Calculated properties

At the HSE06 on r2SCAN geometries level, the recoil ejection of GaCl from the surface of GaN(0001) surface with Cl at three-quarter coverage with respect to the top Ga layer (kick along the outward normal to the group GaCl as a whole with ligands that it shared with its neighbours, which has 3 Ga-N, 1 Ga-Cl and 1 Cl-Ga bonds to the surface and whose Ga lies 2.12 Å below the highest atom, 1.05 nm² cell at 0 K) (remark: not checked against measurements) shows a rigid separation energy of neutral GaCl from the surface (no atoms relaxed) of 7.65 eV.

According to HSE06, an O-vacancy defect with NH added, near the a-SiO2/a-InGaZnO4 heterointerface (1.3 Å into the amorphous InGaZnO4 from interface 1) (remark: one site in one model; the passivant doesn't stay bonded at the defect; the defect moves or rebonds away from this site; an unsure charge correction; this method missed its lab check) has a Fermi level above the amorphous InGaZnO4 VBM at which charge states +6 and 0 have equal formation energy of 1.42 eV.

According to r2SCAN, an O atom (bonded to 3 In; 3.39 Å from the defect) at an O vacancy holding two H (charge +2; as one H on metal and a hydroxyl; the missing O was bonded to 4 In; nearest metals In at 1.9 Å, In at 2.4 Å, In at 2.5 Å, In at 2.9 Å and Zn at 3.5 Å) in amorphous ternary oxide containing indium and zinc in a mole ratio of 2 to 1 (remark: not checked against measurements; a learned potential made the glass; without the cell's charged background, about 0.2 eV higher per unit of positive charge; with the core hole its sign may differ) has an O 1s binding energy shift in the initial-state approximation, relative to the O mean in the pristine film of -0.12 eV and an initial-state O 1s core-level shift (CLS) from the same atom's binding energy in the pristine structure of 0.14 eV.

According to PBE0-D3(BJ)/SMD//B3LYP-D4, the aqueous cleavage of the Ge-Ge bond of Ge(OGeH3)(GeH3)2-GeH3 (a cluster model of germanium under its native oxide) by water (3 further explicit waters, in pure water, an alternative to the lowest path found, direct path with no adduct) (remark: this method missed its lab check; ωB97M-V's barriers for Ge and SiGe are far above those from measured etch rates) has a ΔG‡(25 °C, largest rise from reactants or any earlier minimum) of 145.5 kJ mol⁻¹.

At the LAK on r2SCAN geometries level, an O atom (bonded to 1 In and 2 Ga; 3.46 Å from the defect) at interstitial H (charge -1; as a hydroxyl; nearest metals Ga at 2.3 Å, In at 2.6 Å, In at 2.7 Å, Ga at 2.7 Å and Ga at 2.7 Å) in amorphous ternary oxide containing indium and gallium in a mole ratio of 1 to 1 (remark: such values missed their lab check; a learned potential made the glass; metals trap two of the electrons, and in HSE06 such forms are almost never as stable as charge +1; includes a lasting rearrangement of the glass) shows a ¹⁷O NMR quadrupolar coupling parameter C_Q of 4.81 MHz.

According to rev-vdW-DF2, Cl at a subsurface interstitial site of W(100) (1.2 Cl atoms/nm², most stable site 2.15 to 4.3 Å deep) has a maximal displacement magnitude among host atoms of 0.90 angstrom and a lattice distortion energy of the host of 5.39 eV.

According to r2SCAN-D4//ωB97X-D3(BJ), the gas-phase addition Mo((CH3)3CN)2Cl2 + Si2H6 → Mo(SiH3NC(CH3)3)((CH3)3CN)(SiH3)Cl2 (remark: not checked against measurements) has a H(products) − H(reactants) at 298 K of -35.9 kJ mol⁻¹.

According to r2SCAN ΔSCF, C on O's site next to Y on Zr's site in monoclinic ZrO2 (P21/c) (charge -1, on the O site with 4 Zr at 2.15 to 2.27 Å, atom: O with 2 Zr at 2.01 to 2.11 Å and 1 Y at 2.22 Å, 2.2 Å from the defect) (remark: such values missed their lab check) has an O 1s XPS chemical shift vs. the equivalent site in the defect-free crystal of -0.57 eV, a ΔE_B(O 1s) relative to the perfect-crystal O site average of -0.79 eV, an initial-state contribution to the O 1s core-level shift relative to the same site in the perfect crystal of -0.59 eV and a screening contribution to the O 1s binding-energy shift with respect to the corresponding site in the pristine crystal of 0.02 eV.

At the BEEF-vdW on rescaled rev-vdW-DF2 geometries level, Sn in place of one Mo atom 2.3 Å below the Mo/Si-terminated tetragonal MoSi2(110) surface (remark: the same calculation in rev-vdW-DF2 missed its lab check on pure metals) shows a substitutional energy of Sn at the Mo site (reference states: crystalline α-Sn and Mo) of 4.77 eV and a segregation energy ΔE_seg referenced to a like site 4.6 Å beneath the surface (negative values favour this site) of -0.98 eV.

According to r2SCAN, an O atom (bonded to 2 Ga and 1 Zn; 3.90 Å from the defect) at an O vacancy holding two H (charge +2; as one H on metal and a hydroxyl; the missing O was bonded to 2 In, 1 Ga and 1 Zn; nearest metals Zn at 2.0 Å, In at 2.2 Å, In at 2.3 Å, Ga at 2.5 Å and In at 3.4 Å) in amorphous In-Ga-Zn oxide (In:Ga:Zn = 1:2:1) (remark: such values missed their lab check; a learned potential made the glass) has a ¹⁷O NMR quadrupolar coupling parameter C_Q of 4.95 MHz and an electric field gradient asymmetry parameter of 0.35.

At the rev-vdW-DF2//r2SCAN+rVV10 level, MoF6 adsorbed on bare bixbyite Y2O3(111) (coverage 0.52 per nm², reacted: split into MoF5 (on O and Y) and F (on Y), 1 Mo-F bond opened) (remark: not checked against measurements; other products may be lower) shows a reactive chemisorption energy, gas-phase reference (negative = exothermic) of -3.37 eV.

At the transition-state theory on rev-vdW-DF2//r2SCAN+rVV10 level, the reaction Ga(C2H5)3(g) + NH2* → NH(Ga(C2H5)2)* + C2H6(g) (exchange with a surface group; the two bonds swap partners) at a surface In atom on (0001) surface of InN, hydrogen-terminated away from the reaction site (H on three top atoms in four, a neighbouring In bears H, 1.30 nm² cell) (remark: not checked against measurements; a higher saddle may lie on the way; a lower path may exist; the saddle covers only a later part of the step; the surface rearranged as it relaxed) shows a log10[k(400 °C)/s⁻¹], starting from the first state of the path of 1.3, a log10[k(550 °C)/s⁻¹], starting from the first state of the path of 3.5 and a log10[k(700 °C)/s⁻¹], starting from the first state of the path of 5.0.